Relaxed structures from a DFT study of Sc on Ga's site at the threading mixed (a+c) dislocation in GaN (P63mc)

They can include metastable forms and reference structures, such as a clean host or a free molecule. Learned potentials proposed many of the starting structures, and made any amorphous part.

The defect in the dipole's cell (Ga335N336Sc), relaxed in r2SCAN:
672
Lattice="19.2073 -19.3712 2.4399 18.9034 19.3712 -3.2153 0 0 10.3674" pbc="T T T"
N 16.949 11.997 -1.87
N 20.164 11.987 -1.758
N 23.339 11.997 -1.794
N 15.477 14.846 -1.815
N 21.706 9.208 -1.701
N 18.725 14.775 -1.661
Ga 13.671 10.168 -1.552
N 21.921 14.767 -1.641
Ga 28.044 7.447 -1.507
Ga 26.455 10.164 -1.373
N 20.629 17.539 -1.434
N 17.452 17.576 -1.446
Ga 16.884 10.121 -1.276
Ga 15.334 12.951 -1.321
Ga 24.914 7.423 -1.204
Ga 23.304 10.161 -1.161
Ga 24.942 12.92 -1.189
Ga 26.621 4.715 -1.124
Ga 18.544 7.348 -1.144
Ga 21.757 7.376 -1.062
Ga 20.105 10.136 -1.128
Ga 18.568 12.904 -1.132
Ga 21.773 12.91 -1.096
Ga 17.152 15.704 -1.003
Ga 20.333 4.603 -0.911
Ga 23.513 4.638 -0.936
Ga 20.359 15.675 -0.941
Ga 28.591 2.091 -0.791
Ga 25.462 1.907 -0.689
Ga 19.083 18.454 -0.716
Ga 35.334 0.98 -0.631
Ga 32.202 1.269 -0.618
Ga 19.141 1.815 -0.619
Ga 22.303 1.86 -0.627
Ga 30.313 -0.507 -0.486
N 32.566 4.786 -0.374
Ga 21.061 -0.932 -0.29
Ga 24.223 -0.893 -0.316
Ga 27.364 -0.811 -0.33
N 7.079 4.642 -0.281
Ga 12.851 0.537 -0.127
Ga 34.169 3.789 -0.116
N 10.352 4.575 -0.112
N 8.86 7.397 -0.063
Ga 26.215 -3.633 0.027
Ga 9.883 0.842 0.029
Ga 3.567 0.921 0.049
Ga 6.732 0.913 0.037
N 31.307 -4.39 0.117
N 10.52 10.209 0.099
Ga 29.489 -3.551 0.245
N 12.116 7.325 0.22
Ga 16.794 -3.803 0.319
Ga 5.443 3.696 0.262
Ga 8.653 3.664 0.33
N 29.555 4.797 0.269
N 13.715 4.408 0.404
N 27.982 7.47 0.433
N 13.716 10.183 0.421
Ga 7.209 6.469 0.454
Ga 11.926 3.575 0.558
Ga 10.426 6.413 0.64
N 15.325 7.283 0.591
N 26.411 10.185 0.571
N 15.371 12.971 0.647
Ga 31.271 -6.286 0.724
N 12.204 -4.772 0.726
Ga 31.19 4.078 0.715
N 24.893 7.417 0.742
N 16.909 10.126 0.688
Ga 15.4 -6.59 0.835
N 26.595 4.689 0.818
N 18.562 7.329 0.82
N 20.107 10.139 0.829
N 23.283 10.171 0.79
N 18.567 12.923 0.827
N 24.899 12.951 0.759
N 10.644 -7.437 0.883
N 17.127 4.502 0.929
Ga 29.608 6.604 0.885
N 21.759 7.368 0.893
Ga 12.077 9.207 0.866
N 21.749 12.933 0.857
N 33.482 -1.651 0.996
N 20.362 4.573 1.049
N 23.525 4.614 1.015
Ga 13.67 6.288 1.018
N 17.13 15.731 0.957
N 20.323 15.707 1.015
Ga 13.846 -9.27 1.073
Ga 28.022 9.274 1.059
Ga 13.69 12.059 1.07
N 7.552 -7.386 1.231
Ga 13.847 -4.064 1.187
Ga 33.127 -3.531 1.243
N 28.647 2.008 1.159
Ga 15.269 9.175 1.188
N 19.042 18.496 1.238
Ga 12.277 -6.584 1.334
N 9.226 -4.665 1.264
N 35.356 1.033 1.328
N 32.235 1.345 1.321
N 19.17 1.773 1.339
N 22.335 1.828 1.33
N 25.499 1.869 1.269
Ga 26.504 6.533 1.315
Ga 24.887 9.248 1.34
Ga 16.929 11.984 1.348
N 30.295 -0.529 1.439
N 16.014 1.632 1.354
Ga 28.195 3.837 1.409
Ga 16.949 6.398 1.404
Ga 18.498 9.197 1.402
Ga 23.341 12.004 1.435
Ga 15.446 14.802 1.397
Ga 10.696 -9.24 1.5
N 6.16 -4.602 1.492
Ga 20.182 6.442 1.549
Ga 23.378 6.472 1.519
Ga 21.715 9.226 1.467
Ga 20.153 11.988 1.465
N 11.202 -1.986 1.562
N 24.247 -0.929 1.639
N 27.379 -0.856 1.619
Ga 15.607 3.505 1.59
Ga 21.902 14.75 1.589
Ga 18.7 14.751 1.559
N 8.058 -1.847 1.68
N 14.764 -1.369 1.705
N 17.905 -1.064 1.726
N 21.085 -0.971 1.667
Ga 35.141 -0.851 1.739
Ga 18.81 3.645 1.747
Ga 25.14 3.729 1.684
Ga 9.165 -6.504 1.777
Ga 10.832 -3.824 1.848
N 4.895 -1.829 1.756
N 12.834 0.568 1.803
Ga 21.998 3.693 1.772
N 34.143 3.87 1.817
Ga 17.429 17.539 1.778
Ga 20.601 17.515 1.793
N 23.036 -3.715 1.949
Ga 32.114 -0.577 1.882
N 19.877 -3.754 2.024
N 26.244 -3.675 1.989
N 3.593 0.945 2.004
N 6.757 0.941 1.992
N 9.898 0.883 1.981
Ga 27.159 1.032 1.991
Ga 30.356 1.474 2.027
N 23.069 -14.724 2.123
Ga 7.768 -3.706 2.131
Ga 17.672 0.823 2.107
Ga 20.809 0.905 2.082
Ga 23.973 0.947 2.05
Ga 33.848 2.017 2.126
N 19.9 -14.719 2.191
N 21.625 -6.489 2.192
N 24.818 -6.459 2.174
Ga 4.629 -3.689 2.249
N 29.514 -3.56 2.193
N 5.469 3.72 2.22
N 21.63 -11.98 2.271
N 24.828 -11.968 2.252
N 23.27 -9.225 2.263
N 26.486 -9.197 2.321
N 28.057 -6.397 2.325
N 16.773 -3.886 2.256
Ga 14.656 0.574 2.25
N 8.684 3.699 2.293
N 16.783 -14.653 2.385
N 18.475 -11.967 2.433
N 20.094 -9.247 2.361
N 18.475 -6.54 2.375
Ga 19.558 -1.888 2.443
Ga 22.721 -1.843 2.388
Ga 25.886 -1.792 2.383
Ga 29.053 -1.666 2.36
Ga 12.878 -1.399 2.404
Ga 9.706 -1.003 2.383
Ga 6.52 -0.93 2.448
N 7.232 6.488 2.414
Ga 19.607 -18.448 2.522
Ga 16.392 -2.04 2.534
Ga 3.346 -0.922 2.485
N 11.959 3.596 2.516
N 31.068 3.76 2.53
N 16.939 -9.257 2.621
N 10.461 6.431 2.606
Ga 21.476 -15.683 2.723
N 31.338 -6.289 2.702
Ga 21.495 -4.624 2.693
Ga 24.672 -4.584 2.67
Ga 11.564 1.7 2.714
Ga 2.045 1.848 2.731
Ga 8.385 1.818 2.723
Ga 5.212 1.851 2.709
Ga 18.337 -15.674 2.837
N 15.335 -11.935 2.754
Ga 23.239 -7.371 2.846
N 15.341 -6.563 2.773
Ga 27.93 -4.495 2.799
N 29.548 6.538 2.823
N 12.111 9.199 2.838
Ga 20.063 -12.918 2.942
Ga 23.223 -12.907 2.853
Ga 21.698 -10.154 2.94
Ga 24.874 -10.125 2.912
Ga 26.443 -7.326 2.902
Ga 18.391 -4.686 2.861
Ga 7.099 4.614 2.941
Ga 32.673 4.686 2.873
Ga 28.082 -10.112 3.036
N 13.788 -9.24 3.013
Ga 20.09 -7.411 2.953
N 13.73 -3.784 3.005
N 13.731 6.297 2.996
N 27.977 9.243 3
N 13.713 12.07 3.044
Ga 18.554 -10.163 3.12
Ga 29.677 -7.27 3.139
Ga 10.358 4.532 3.1
Ga 16.94 -12.883 3.179
N 12.204 -11.895 3.202
Ga 16.97 -7.442 3.237
N 33.113 -3.529 3.197
Ga 8.849 7.381 3.154
N 15.297 9.172 3.159
N 12.216 -6.528 3.274
Ga 15.32 -4.725 3.331
N 28.098 3.743 3.348
N 26.451 6.487 3.259
N 24.866 9.229 3.282
Ga 10.485 10.197 3.31
N 16.95 11.998 3.316
Ga 15.415 -10.143 3.449
N 10.64 -9.206 3.441
Ga 31.355 -4.42 3.353
N 16.973 6.377 3.371
Ga 12.076 7.3 3.429
N 18.506 9.19 3.359
N 21.709 9.217 3.444
N 20.165 12.002 3.417
N 23.339 12.014 3.38
N 15.476 14.847 3.369
N 15.536 3.517 3.526
Ga 29.701 4.744 3.513
N 20.168 6.415 3.502
N 23.35 6.438 3.465
N 18.724 14.778 3.521
N 21.921 14.768 3.545
Ga 13.831 -12.801 3.598
N 25.074 3.674 3.63
Ga 13.755 4.418 3.64
Ga 13.669 10.168 3.63
Ga 13.841 -7.446 3.671
N 9.106 -6.463 3.72
N 35.107 -0.811 3.691
N 18.764 3.613 3.704
N 21.947 3.651 3.727
Ga 28.046 7.448 3.676
N 20.629 17.54 3.749
N 17.452 17.578 3.737
N 10.737 -3.74 3.783
N 32.083 -0.563 3.818
Ga 15.29 7.29 3.801
Ga 26.462 10.164 3.811
Ga 12.268 -10.107 3.871
Ga 16.879 10.12 3.907
Ga 15.333 12.952 3.863
Ga 12.352 -4.729 3.971
N 20.754 0.856 4.035
N 23.909 0.893 4.006
N 27.09 0.972 3.951
N 30.29 1.359 3.966
Ga 18.542 7.348 4.045
Ga 24.917 7.424 3.985
Ga 20.081 10.152 4.015
Ga 23.328 10.178 3.984
Ga 24.944 12.925 3.995
Ga 10.71 -7.416 4.127
N 7.703 -3.657 4.076
N 17.622 0.782 4.056
N 33.841 2.096 4.075
Ga 17.081 4.552 4.142
Ga 26.621 4.715 4.059
Ga 21.759 7.355 4.082
Ga 18.567 12.91 4.053
Ga 21.774 12.912 4.092
N 4.579 -3.651 4.201
Ga 33.464 -1.723 4.216
N 14.618 0.545 4.183
Ga 23.515 4.638 4.249
Ga 17.151 15.706 4.18
Ga 20.358 15.677 4.242
N 22.669 -1.894 4.342
N 25.836 -1.849 4.338
N 28.977 -1.757 4.315
N 12.825 -1.328 4.34
N 9.648 -0.952 4.342
Ga 20.332 4.603 4.276
N 19.507 -1.943 4.397
N 3.296 -0.881 4.439
N 6.463 -0.883 4.403
Ga 28.591 2.09 4.393
N 19.63 -18.418 4.478
Ga 7.577 -7.385 4.474
Ga 9.255 -4.69 4.507
N 16.39 -2.118 4.485
Ga 25.463 1.908 4.493
Ga 19.083 18.455 4.468
N 21.445 -4.665 4.645
N 24.644 -4.619 4.63
Ga 35.336 0.978 4.552
Ga 32.203 1.268 4.566
Ga 15.989 1.707 4.577
Ga 19.141 1.815 4.564
Ga 22.303 1.86 4.557
N 21.494 -15.659 4.676
Ga 6.154 -4.618 4.726
Ga 30.314 -0.507 4.697
N 11.501 1.782 4.672
N 1.997 1.889 4.684
N 5.168 1.891 4.664
N 8.345 1.865 4.68
N 18.343 -15.64 4.786
N 23.233 -12.891 4.807
N 23.22 -7.387 4.801
N 18.315 -4.743 4.805
N 27.92 -4.545 4.769
Ga 11.15 -2.073 4.794
N 32.568 4.784 4.809
N 20.056 -12.901 4.891
N 21.684 -10.151 4.89
N 24.88 -10.122 4.87
N 20.046 -7.43 4.9
N 26.447 -7.342 4.865
Ga 8.027 -1.882 4.906
Ga 14.735 -1.288 4.942
Ga 17.885 -1.002 4.947
Ga 21.061 -0.931 4.893
Ga 24.223 -0.892 4.867
Ga 27.364 -0.811 4.853
N 7.079 4.641 4.903
N 28.106 -10.112 5.002
Ga 4.866 -1.852 4.984
N 16.911 -12.86 5.12
N 18.519 -10.162 5.064
N 29.713 -7.287 5.112
Ga 12.851 0.537 5.057
Ga 34.17 3.787 5.067
N 10.352 4.575 5.071
N 8.859 7.397 5.121
Ga 18.093 -17.504 5.241
N 16.903 -7.471 5.179
Ga 23.012 -3.68 5.176
Ga 26.215 -3.633 5.211
Ga 9.882 0.841 5.213
Ga 3.567 0.92 5.232
Ga 6.732 0.912 5.221
N 15.204 -4.814 5.268
N 31.307 -4.389 5.301
Ga 19.864 -3.714 5.256
N 10.517 10.209 5.282
Ga 19.953 -14.755 5.426
Ga 23.105 -14.751 5.352
N 15.36 -10.16 5.39
Ga 21.625 -6.463 5.424
Ga 24.801 -6.431 5.4
Ga 29.489 -3.551 5.429
Ga 5.443 3.696 5.446
N 12.115 7.324 5.403
N 13.765 -12.843 5.537
Ga 21.661 -11.991 5.504
Ga 24.838 -11.977 5.478
Ga 23.276 -9.215 5.492
Ga 26.473 -9.191 5.543
Ga 28.021 -6.377 5.544
Ga 16.794 -3.803 5.503
Ga 8.653 3.664 5.514
N 29.557 4.796 5.452
Ga 16.858 -14.706 5.626
Ga 20.121 -9.239 5.598
N 13.767 -7.48 5.611
Ga 18.497 -6.512 5.616
N 13.715 4.406 5.587
Ga 7.209 6.469 5.637
N 27.986 7.468 5.616
N 13.707 10.184 5.603
Ga 18.528 -11.986 5.672
Ga 11.925 3.574 5.741
N 12.207 -10.137 5.809
Ga 10.425 6.413 5.823
N 15.322 7.283 5.775
N 26.439 10.187 5.754
N 15.365 12.975 5.831
Ga 16.987 -9.268 5.862
Ga 31.27 -6.286 5.908
N 12.205 -4.771 5.909
Ga 31.192 4.076 5.899
N 24.894 7.417 5.932
N 16.88 10.128 5.871
N 23.379 10.23 5.916
N 24.914 12.971 5.943
Ga 15.402 -11.972 5.995
Ga 15.4 -6.589 6.018
N 26.597 4.687 6.001
N 18.562 7.33 6.01
N 21.766 7.257 6.025
Ga 12.072 9.206 6.049
N 20.003 10.198 5.954
N 18.551 12.946 6.012
N 21.748 12.931 6.048
N 10.645 -7.436 6.066
N 17.125 4.5 6.113
Ga 29.611 6.602 6.068
N 17.123 15.74 6.141
N 33.482 -1.651 6.18
N 20.35 4.549 6.235
N 23.535 4.593 6.2
Ga 13.669 6.287 6.201
Ga 28.039 9.272 6.245
N 20.322 15.71 6.199
Ga 13.847 -9.27 6.256
N 28.648 2.007 6.343
Ga 13.686 12.06 6.253
Ga 12.274 -11.933 6.445
N 7.552 -7.385 6.417
N 9.227 -4.664 6.448
Ga 13.848 -4.063 6.371
Ga 33.126 -3.531 6.427
Ga 15.254 9.174 6.372
N 19.041 18.498 6.422
Ga 12.278 -6.583 6.518
N 35.356 1.033 6.511
N 32.234 1.345 6.505
N 16.012 1.631 6.538
N 19.166 1.763 6.523
N 22.334 1.821 6.514
N 25.501 1.863 6.452
Ga 26.507 6.531 6.498
Ga 24.916 9.258 6.52
Ga 16.922 11.988 6.529
N 30.295 -0.53 6.622
Ga 28.198 3.836 6.593
Ga 16.946 6.397 6.588
Ga 18.467 9.209 6.584
Sc 21.712 9.231 6.593
Ga 20.128 12.007 6.647
Ga 23.364 12.022 6.619
Ga 15.444 14.805 6.58
Ga 10.698 -9.239 6.682
N 6.161 -4.599 6.673
N 11.202 -1.985 6.745
Ga 20.18 6.413 6.735
Ga 23.385 6.444 6.705
Ga 18.693 14.763 6.745
N 24.247 -0.931 6.822
N 27.379 -0.858 6.803
Ga 15.603 3.504 6.773
Ga 21.901 14.753 6.772
N 4.895 -1.828 6.939
N 8.058 -1.846 6.863
N 14.763 -1.37 6.888
N 17.904 -1.068 6.909
N 21.084 -0.974 6.851
Ga 35.141 -0.85 6.923
Ga 18.801 3.632 6.933
Ga 25.147 3.719 6.87
Ga 9.167 -6.502 6.961
Ga 10.832 -3.823 7.031
N 12.834 0.568 6.987
Ga 21.998 3.685 6.955
N 34.143 3.87 7
Ga 17.426 17.543 6.963
Ga 20.601 17.517 6.976
N 23.036 -3.716 7.132
Ga 32.114 -0.578 7.066
N 18.045 -17.455 7.195
N 19.876 -3.756 7.207
N 26.244 -3.676 7.173
N 3.593 0.945 7.187
N 6.757 0.941 7.175
N 9.897 0.883 7.165
Ga 23.973 0.944 7.234
Ga 27.16 1.029 7.175
Ga 30.356 1.472 7.211
N 23.069 -14.724 7.306
Ga 7.769 -3.705 7.314
Ga 17.669 0.817 7.291
Ga 20.807 0.901 7.266
Ga 33.848 2.017 7.31
N 19.9 -14.72 7.375
N 24.827 -11.968 7.436
N 23.269 -9.225 7.446
N 21.625 -6.49 7.375
N 24.817 -6.46 7.358
N 16.773 -3.888 7.44
Ga 4.63 -3.688 7.433
N 29.515 -3.561 7.377
Ga 14.655 0.573 7.434
N 5.469 3.721 7.404
N 21.63 -11.98 7.455
N 20.095 -9.247 7.545
N 26.485 -9.197 7.505
N 28.056 -6.398 7.509
Ga 29.053 -1.667 7.544
N 8.684 3.699 7.477
N 16.784 -14.654 7.569
N 18.476 -11.968 7.617
N 18.475 -6.541 7.558
Ga 19.557 -1.891 7.627
Ga 22.72 -1.844 7.572
Ga 25.886 -1.793 7.567
Ga 12.877 -1.399 7.588
Ga 9.706 -1.002 7.566
Ga 6.52 -0.929 7.631
N 7.232 6.488 7.597
Ga 19.607 -18.45 7.706
Ga 16.391 -2.042 7.719
Ga 3.346 -0.921 7.669
N 11.959 3.596 7.699
N 31.068 3.76 7.715
N 16.94 -9.257 7.804
N 10.462 6.431 7.79
Ga 21.476 -15.683 7.907
N 15.336 -11.936 7.938
N 31.335 -6.289 7.885
Ga 21.495 -4.625 7.877
Ga 24.672 -4.585 7.854
Ga 11.564 1.7 7.897
Ga 2.045 1.849 7.915
Ga 8.385 1.818 7.907
Ga 5.212 1.851 7.893
Ga 18.337 -15.675 8.021
Ga 23.223 -12.908 8.037
Ga 23.239 -7.372 8.03
N 15.342 -6.563 7.957
Ga 18.39 -4.687 8.044
Ga 27.93 -4.495 7.982
N 29.547 6.538 8.007
N 12.112 9.198 8.022
Ga 20.063 -12.919 8.126
Ga 21.698 -10.154 8.123
Ga 24.874 -10.125 8.096
Ga 20.09 -7.411 8.137
Ga 26.442 -7.326 8.085
Ga 7.099 4.614 8.125
Ga 32.673 4.686 8.057
Ga 28.081 -10.112 8.22
N 13.792 -9.24 8.196
N 13.731 -3.784 8.189
N 13.731 6.297 8.179
N 27.975 9.242 8.186
N 13.713 12.069 8.228
Ga 18.555 -10.163 8.304
Ga 29.675 -7.27 8.322
Ga 10.358 4.532 8.284
Ga 8.849 7.381 8.337
N 15.298 9.171 8.345
Ga 16.94 -12.884 8.363
N 12.206 -11.895 8.386
Ga 16.971 -7.442 8.421
N 33.11 -3.527 8.38
N 26.449 6.486 8.442
N 12.218 -6.527 8.457
Ga 15.32 -4.726 8.515
Ga 31.353 -4.42 8.536
N 28.098 3.743 8.531
N 24.853 9.233 8.472
Ga 10.486 10.197 8.494
Ga 15.417 -10.144 8.633
N 10.649 -9.206 8.622
N 16.974 6.376 8.554
Ga 12.077 7.3 8.613
N 18.516 9.196 8.55
N 15.537 3.517 8.709
Ga 29.701 4.744 8.697
N 20.178 6.418 8.694
N 23.338 6.44 8.659
Ga 13.833 -12.803 8.781
N 25.074 3.673 8.816
Ga 13.756 4.418 8.825
Ga 13.842 -7.446 8.855
N 9.112 -6.459 8.903
N 35.105 -0.807 8.875
N 18.763 3.612 8.89
N 21.947 3.648 8.909
N 10.739 -3.739 8.966
N 32.082 -0.562 9.001
Ga 15.291 7.29 8.986
Ga 12.274 -10.108 9.054
N 27.09 0.972 9.135
N 30.29 1.36 9.15
Ga 12.353 -4.728 9.155
N 17.622 0.781 9.241
N 20.754 0.854 9.22
N 23.909 0.891 9.19
Ga 10.713 -7.416 9.31
N 7.708 -3.651 9.26
N 33.84 2.098 9.259
Ga 17.081 4.552 9.326
N 4.579 -3.648 9.385
Ga 33.463 -1.722 9.4
N 14.618 0.545 9.367
N 22.669 -1.895 9.526
N 25.836 -1.849 9.522
N 28.977 -1.758 9.499
N 12.825 -1.328 9.524
N 9.649 -0.95 9.526
N 19.507 -1.943 9.581
N 3.296 -0.879 9.623
N 6.463 -0.882 9.587
N 19.63 -18.417 9.662
Ga 7.584 -7.382 9.655
Ga 9.258 -4.688 9.691
N 16.39 -2.119 9.669
N 21.445 -4.665 9.829
N 24.644 -4.619 9.814
Ga 15.989 1.708 9.761
N 5.168 1.892 9.848
N 21.494 -15.659 9.86
Ga 6.16 -4.607 9.912
N 11.502 1.783 9.856
N 1.996 1.89 9.868
N 8.346 1.866 9.864
N 18.343 -15.64 9.97
N 23.233 -12.891 9.991
N 23.22 -7.387 9.985
N 26.447 -7.342 10.049
N 18.315 -4.743 9.989
N 27.92 -4.546 9.953
Ga 11.15 -2.072 9.979
N 20.056 -12.901 10.075
N 21.684 -10.151 10.074
N 24.88 -10.122 10.054
N 20.046 -7.43 10.084
Ga 8.029 -1.878 10.091
Ga 14.735 -1.288 10.126
Ga 17.885 -1.003 10.131
N 18.519 -10.162 10.248
N 28.107 -10.112 10.186
Ga 4.866 -1.85 10.168
N 16.911 -12.86 10.304
N 29.713 -7.288 10.296
Ga 18.093 -17.503 10.425
N 16.902 -7.472 10.363
Ga 19.863 -3.714 10.44
Ga 23.012 -3.68 10.36
Ga 23.105 -14.751 10.536
N 15.203 -4.815 10.452
Ga 19.953 -14.755 10.609
N 15.36 -10.16 10.574
Ga 21.625 -6.463 10.608
Ga 24.801 -6.432 10.584
N 13.765 -12.842 10.721
Ga 21.661 -11.991 10.688
Ga 24.838 -11.977 10.662
Ga 23.276 -9.215 10.676
Ga 26.473 -9.191 10.727
Ga 28.021 -6.377 10.727
Ga 16.858 -14.706 10.81
Ga 20.121 -9.239 10.782
N 13.767 -7.48 10.795
Ga 18.497 -6.512 10.8
Ga 18.527 -11.986 10.856
N 12.206 -10.137 10.994
Ga 16.986 -9.268 11.046
Ga 15.402 -11.972 11.179
Ga 12.273 -11.933 11.629
N 18.044 -17.454 12.378
